Task: estimate the DFT (r2SCAN) result for Mg replacing Si at the coincidence-lattice interface between Si-terminated CoSi2(111) and Ta-terminated TaN(0001) in the WC structure (interfacial solute density of one atom per 0.86 nm², 7:12 surface cells in coincidence at 10.9°, TaN side strained by -2.2% and -2.2%) (remark: not checked against measurements; an idealized interface, with no sites tried inside the TaN; the conductor would break within itself first).
Answer: free-surface segregation energy from a substitutional site in bulk CoSi2 (negative if bound) (solute on the CoSi2 fracture surface) -1.01 eV